Q: What does DFT (r2SCAN) give for tetragonal Pt5GaSi in No. 123?
A: The incompressibility is 233 GPa.

Task: estimate the DFT (r2SCAN) result for tetragonal BaZn2GaGe in No. 107.
Answer: electric field gradient (EFG) V_zz at germanium nuclei 3.80 ×10²¹ V/m², EFG asymmetry (Ge) 0.00, magnitude of C_Q(Ge) 18.0 MHz and highest pure quadrupole resonance frequency of germanium 3.01 MHz

Task: estimate the r2SCAN+rVV10 result for Ag2MgAlSe4 in I-4.
Answer: Ag-4d N(E_F) per eV per Ag atom 0.80, Al-3p N(E_F) per eV per Al atom 0.049 and Se-4p N(E_F) per eV per Se atom 1.36

Q: What does r2SCAN+U give for cubic CaAg3Ni4O12 in No. 204?
A: The magnetic moment at the Ni site is 1.07 μB and the magnetic moment at the O site is -0.11 μB.

Task: estimate the r2SCAN+U+rVV10 result for NaMnCl4 in C2/c.
Answer: electric field gradient (EFG) V_zz at sodium nuclei -0.58 ×10²¹ V/m², EFG asymmetry (Na) 0.50, magnitude of C_Q(Na) 1.45 MHz, highest pure quadrupole resonance frequency of sodium 0.754 MHz, electric field gradient (EFG) V_zz at manganese nuclei 1.32 ×10²¹ V/m² and EFG asymmetry (Mn) 0.84

Experimentally, AgI (phase not stated) has a formation enthalpy of -62.38 kJ/mol (298 K).
Q: What does r2SCAN+rVV10 give for hexagonal silver monoiodide in No. 186?
A: The heat of formation is -0.3 eV atom⁻¹.

Q: What does DFT (r2SCAN) give for tetragonal RuIr4Ga5 in No. 123?
A: The Ru 4d electron count per atom (filled states) is 7.5, the normalized first moment of the occupied Ru 4d projected density of states about E_F is -2.33 eV, the Ir 5d electron count per atom (filled states) is 8.1, the normalized first moment of the occupied Ir 5d projected density of states about E_F is -3.54 eV, the Ga 4s electron count per atom (filled states) is 1.0 and the normalized first moment of the occupied Ga 4s projected density of states about E_F is -8.46 eV.

Task: estimate the r2SCAN+U+rVV10 result for Fr2NaVCl6 in Fm-3m.
Answer: average net Bader charge per Fr atom 0.88 e, average net Bader charge per Na atom 0.89 e, average net Bader charge per V atom 1.81 e and average net Bader charge per Cl atom -0.74 e

Task: estimate the DFT (r2SCAN) result for orthorhombic La3Cu2Zn3 in No. 63.
Answer: cell volume per atom 22 Å^3/atom

Q: What does DFT (r2SCAN) give for hexagonal Fe6ZnGe6 in No. 191?
A: The bare intraband plasma frequency ħω_p is 2.37 eV, the lowest unscreened intraband plasma energy over electric-field directions is 1.84 eV, the lowest plasmon excitation energy is 17.96 eV, the solar absorptance α_s (opaque) is 42 %, the light transmittance τ_v of a 10 nm layer is 19 % and the spectral extent of optical hyperbolicity is 0.00 eV.

Q: What does DFT (r2SCAN) give for tetragonal Ir2CoGa in No. 123?
A: The average net Bader charge per Ir atom is -0.75 e, the average net Bader charge per Co atom is 0.61 e and the average net Bader charge per Ga atom is 0.88 e.

Q: What does DFT (r2SCAN) give for monoclinic CsPN2 in No. 15?
A: The electron band mass is 0.45 m₀.

Q: What does DFT (r2SCAN) give for triclinic LaBi7Ti6O24 in No. 1?
A: The energy above hull (E_hull) is 0.0 meV per atom, the cohesive energy (E_coh) is 5.53 eV atom⁻¹, the D_calc is 7.69 g/cc and the heat of formation with spin-orbit effects included is -2.379 eV atom⁻¹.

Q: What does r2SCAN+rVV10 give for rhombohedral Li4Y3PaTe8 in No. 166?
A: The cell volume per atom is 29 Å^3/atom.

Q: What does DFT (r2SCAN) give for rhombohedral TbCo12B6 in No. 166?
A: The plasma frequency is 2.76 eV, the rms Fermi velocity ⟨v_F²⟩^(1/2) is 2.21 ×10⁵ m/s, the λ × ρ_0 is 17.0 ×10⁻¹⁶ Ω m², the minimum unscreened plasma frequency is 2.45 eV, the max. plasma freq. is 2.90 eV and the ρλ along the most favorable axis is 16.8 ×10⁻¹⁶ Ω m².

Task: estimate the r2SCAN+rVV10 result for trigonal Ca2MgI6 in No. 162.
Answer: m_e* (∥ ab) 0.51 m₀ and electron effective mass along the c axis 3.6 m₀

Q: What does DFT (r2SCAN) give for orthorhombic Lu2Ni2Al in No. 71?
A: The CIELAB lightness L* is 78, the CIE a* is 1, the CIELAB b* is 2 and the CIELAB chroma C* is 3.

Q: What does r2SCAN+rVV10 give for tetragonal Cs2Hg2SnBr4 in No. 139?
A: The cell volume per atom is 35 Å^3/atom.

Task: estimate the r2SCAN+U result for monoclinic Li6MnFe2O6 in No. 12.
Answer: μ_0M 0.26 T

Task: estimate the hybrid DFT (HSE06) result for monoclinic Na8As2S in No. 12.
Answer: calculated VBM–CBM gap 0.8 eV

Q: What does DFT (r2SCAN) give for rhombohedral Y2Ru3Ge in No. 166?
A: The magnetic moment at the Y site is -0.12 μB and the magnetic moment at the Ru site is 0.81 μB.

Q: What does DFT (r2SCAN) give for LiBa4Sb3O12 in Im-3m?
A: The O 2p electron count per atom (filled states) is 5.2 and the centre of gravity of the occupied O 2p states with respect to the top of the valence band is -1.80 eV.

Q: What does r2SCAN+rVV10 give for monoclinic Cs2TlBr3 in No. 12?
A: The calculated E_g^dir (with SOC) is 3.79 eV.

Task: estimate the DFT (r2SCAN) result for hexagonal LaZnSn in No. 187.
Answer: shortest Zn–Sn bond length 2.62 Å, shortest La–Zn bond length 3.16 Å and shortest La–Sn bond length 3.34 Å